DFT results

Crystal, Symmetry, Functional, Remark, TiGeSi–ZrGeSi mixing energy (F222 endmembers as reference) [meV per atom]
Zr3TiGe4Si4, C222, AM05, doubtful: it includes the strain energy of another functional's geometry, 14.47